Calculated properties

Compound & Symmetry & System & Functional & Remark & Result \\
\hline
tetragonal HfZr$_2$Rh & P4/mmm & - & PBEsol & - & Debye temperature derived from elastic moduli 277.6 K \\
Cs2HgCl & Cmcm & - & r2SCAN+SOC & - & volume per atom 46.9 Å³ per atom \\
monoclinic Cd$_3$SbBr$_2$Cl & Pm & - & PBEsol & without LO-TO splitting & ω$_{max}$(Γ) 238 cm^-1 \\
cubic Cr$_2$Ni & Fd$\bar{3}$m & fixed Cr$_2$Ir cell & AM05 & - & total magnetic moment per atom 0.00 μB per atom \\